Calculated properties

crystal  symmetry  functional  remark  Sc2Se2Te–Ga2Se2Te mixing energy (Immm endmembers as reference) [meV atom⁻¹]
Ga3ScSe4Te2  C2, No. 5  r²SCAN  doubtful: the cell and its end members may not have kept one structure  58.22